Formula  Symmetry  Case  Theory  Result
monoclinic HfS₆Se₂Sn₃  Pm  -  r2SCAN+D3(BJ)  a-axis length 6.427 Å; lattice parameter b 3.687 Å; cell parameter along the c axis 12.13 Å
orthorhombic AlAu  Pnma  (100) surface plane, 9.3 Å thick film  GGA-PBEsol  surface energy 1.33 J/m2
trigonal AlB₄InN₆  P3m1  Ga_Al, 1 in every 4 substituted  PET-OMat-S (machine-learned potential)  substitutional energy 2.13 eV
orthorhombic AlCa₂IrRh  Imm2  -  r2SCAN meta-GGA  volumetric mass density 6.551 g/cm³; mean nearest-neighbour (NN) spacing 2.693 Å; mean Al–neighbor distance (4 nearest neighbors) 2.492 Å
monoclinic SbSe  C2/m  sheet, 2-layer slab  rev-vdW-DF2  near-Fermi-level density of states (DOS, window half-width ≈ 0.2 eV) 0.086 states/eV per atom
hexagonal HfMoSi  P6̄2m  -  PET-OMAD-S (machine-learned potential)  lowest Γ-point phonon frequency excluding acoustic modes (imaginary reported as negative) 91.11 cm-1
tetragonal CoPt₄V₅  P4/mmm  (110) surface plane, 7.5 Å thick film  GGA-PBEsol  near-Fermi-level density of states (DOS, window half-width ≈ 0.2 eV) 1.318 states/eV per atom
monoclinic AgCrSrTe₃  P2₁/m  (001) surface plane, 9.4 Å thick film  r2SCAN meta-GGA  computed bandgap 0.00 eV